When C2H6N10O2 (P-1, #2) (+2% (001) biaxial strain) is calculated with optB86b-vdW (remark: doubtful), the electron effective mass is 3.90 m_e.
When C2H8FN4O4P (Cc) (-2.4% uniaxial strain along [001], other dimensions held) is calculated with r²SCAN+D3(BJ) (remark: doubtful), the electron effective mass is 3.38 m_e.
When C6H11NO2 (Pna2_1, #33) (under 4 GPa) is calculated with r²SCAN+D3(BJ), the electron effective mass is 1.88 m_e.
We ran HSE06 on orthorhombic indium vanadate (+3% (001) biaxial strain) and found that its electron effective mass is 1.90 m_e.
When Na2UO4 (Pbam) (+1.5% shear strain between [010] and [100]) is calculated with HSE06 (remark: doubtful), the electron effective mass is 7.06 m_e.
We ran r2SCAN on Ag2ZnGa2S5 (Cm) (-1.5% biaxial strain in the (001) plane, other dimensions held) and found that its electron effective mass is 0.19 m_e.
We ran PBEsol on BaSiCl6 (Fm-3m) and found that its electron effective mass is 0.56 m_e.
When Sr3Lu2O5Te (P4/mmm, #123) is calculated with r2SCAN, the electron effective mass is 0.41 m_e.
We ran HSE06 on TlCuBrI (P3m1, #156) and found that its electron effective mass is 0.56 m_e.
When K2PbMo2O8 (R-3m) is calculated with revTPSS (remark: doubtful), the electron effective mass is 1.51 m_e.
We ran PBEsol+D3 on Ca4Zn2As2BiSb (Cm, #8) and found that its electron effective mass is 0.09 m_e.
When SnPt2Se6 (C2/m, #12) is calculated with LDA, the electron effective mass is 0.37 m_e.
When C2H4N2O2 (P2_1/c, #14) is calculated with r²SCAN+D3(BJ), the electron effective mass is 1.26 m_e.
When Sn3SSe5 (Cm, #8) is calculated with rev-vdW-DF2 (remark: doubtful), the electron effective mass is 0.28 m_e.
When ZrSn2S6 (P-3m1, #164) is calculated with LDA, the electron effective mass is 0.63 m_e.
When C8H14O4 (P1, #1) (under 1 GPa) is calculated with HSE06+D3(BJ) (remark: doubtful), the electron effective mass is 5.53 m_e.
We ran GLLB-SC on Cd3Zn2Se3TeS (Cm) and found that its electron effective mass is 0.10 m_e.
We ran r2SCAN on Ca3WO6 (tricalcium tungstate) (P2_1/c, #14) (+1.2% strain applied along the [100] axis) and found that its electron effective mass is 1.16 m_e.
We ran r²SCAN+D3(BJ) on C7H3F2N (P2_1/m, #11) (under 3 GPa) (remark: doubtful) and found that its electron effective mass is 2.02 m_e.
When Mg2Cd2S3Se (Pmm2, #25) is calculated with TASK, the electron effective mass is 0.27 m_e.
When Rb2PbSe2O8 (R-3m, #166) is calculated with r2SCAN, the electron effective mass is 0.61 m_e.
We ran PBEsol on Mg3SnSSe3 (Cm, #8) and found that its electron effective mass is 0.32 m_e.
When C10H6Tl2F4N4 (C2/m, #12) (under 4 GPa) is calculated with rVV10, the electron effective mass is 1.12 m_e.
We ran r²SCAN+D3(BJ) on I2Br (C2) (-0.5% uniaxial strain along [100]) and found that its electron effective mass is 0.80 m_e.